Calculated properties

Task: estimate the r2SCAN+rVV10 result for CrPSe₃ in C2/m.
Answer: r2SCAN BTE mean free path Λ50 at 50% thermal conductivity accumulation at 300 K 42.5 nm and τ_4ph⁻¹/τ_tot⁻¹ for heat-carrying modes (r2SCAN-BTE, T = 300 K) 8.7 %

Task: estimate the r2SCAN+rVV10 result for Re2SeS3 in P-1.
Answer: r2SCAN BTE mean free path Λ50 at 50% thermal conductivity accumulation at 300 K 206.8 nm, average lattice thermal conductivity κL at 300 K without isotope scattering (Boltzmann transport equation, r2SCAN) 36.68 W/(m K) and τ_4ph⁻¹/τ_tot⁻¹ for heat-carrying modes (r2SCAN-BTE, T = 300 K) 1.6 %

Task: estimate the r²SCAN result for Ca3Ta2O8 in I41/a.
Answer: r2SCAN BTE mean free path Λ50 at 50% thermal conductivity accumulation at 300 K 18.5 nm, average lattice thermal conductivity κL at 300 K without isotope scattering (Boltzmann transport equation, r2SCAN) 2.00 W/(m K) and τ_4ph⁻¹/τ_tot⁻¹ for heat-carrying modes (r2SCAN-BTE, T = 300 K) 6.4 %

Task: estimate the r2SCAN+rVV10 result for SrBiSe₂F in P4/nmm.
Answer: r2SCAN BTE mean free path Λ50 at 50% thermal conductivity accumulation at 300 K 5.0 nm, average lattice thermal conductivity κL at 300 K without isotope scattering (Boltzmann transport equation, r2SCAN) 1.87 W/(m K), τ_4ph⁻¹/τ_tot⁻¹ for heat-carrying modes (r2SCAN-BTE, T = 300 K) 12.8 % and max. principal κL (300 K, BTE, r2SCAN) 2.53 W/(m K)

Task: estimate the r²SCAN result for NaLa₆OsI₁₂ in R3̄.
Answer: r2SCAN BTE mean free path Λ50 at 50% thermal conductivity accumulation at 300 K 30.4 nm and τ_4ph⁻¹/τ_tot⁻¹ for heat-carrying modes (r2SCAN-BTE, T = 300 K) 15.0 %

Task: estimate the r²SCAN result for Cu₂GeSeS₂ in Imm2.
Answer: r2SCAN BTE mean free path Λ50 at 50% thermal conductivity accumulation at 300 K 96.6 nm and τ_4ph⁻¹/τ_tot⁻¹ for heat-carrying modes (r2SCAN-BTE, T = 300 K) 13.7 %

Q: What does r²SCAN give for BaZn₂(AsO₄)₂ in P2₁/c?
A: The r2SCAN BTE mean free path Λ50 at 50% thermal conductivity accumulation at 300 K is 20.9 nm and the τ_4ph⁻¹/τ_tot⁻¹ for heat-carrying modes (r2SCAN-BTE, T = 300 K) is 32.9 %.

Q: What does r²SCAN give for BaCrTeO₆ in C2?
A: The r2SCAN BTE mean free path Λ50 at 50% thermal conductivity accumulation at 300 K is 16.9 nm and the τ_4ph⁻¹/τ_tot⁻¹ for heat-carrying modes (r2SCAN-BTE, T = 300 K) is 5.3 %.

Q: What does r2SCAN+rVV10 give for InAsTe₃ in P2₁/m?
A: The r2SCAN BTE mean free path Λ50 at 50% thermal conductivity accumulation at 300 K is 20.8 nm and the τ_4ph⁻¹/τ_tot⁻¹ for heat-carrying modes (r2SCAN-BTE, T = 300 K) is 7.0 %.

Task: estimate the r²SCAN result for NaPdF₃ in P1̄.
Answer: r2SCAN BTE mean free path Λ50 at 50% thermal conductivity accumulation at 300 K 12.7 nm, τ_4ph⁻¹/τ_tot⁻¹ for heat-carrying modes (r2SCAN-BTE, T = 300 K) 17.1 % and r2SCAN gain in phonon thermal conductivity at 300 K with all elements monoisotopic 0.11 %

Q: What does r²SCAN give for Sr5Ga6O14 in P21/c?
A: The r2SCAN BTE mean free path Λ50 at 50% thermal conductivity accumulation at 300 K is 10.2 nm, the τ_4ph⁻¹/τ_tot⁻¹ for heat-carrying modes (r2SCAN-BTE, T = 300 K) is 12.1 % and the max. principal κL (300 K, BTE, r2SCAN) is 1.68 W/(m K).

Q: What does r2SCAN+rVV10 give for Ge₃Te₄ in R3̄m?
A: The r2SCAN BTE mean free path Λ50 at 50% thermal conductivity accumulation at 300 K is 10.7 nm and the τ_4ph⁻¹/τ_tot⁻¹ for heat-carrying modes (r2SCAN-BTE, T = 300 K) is 10.0 %.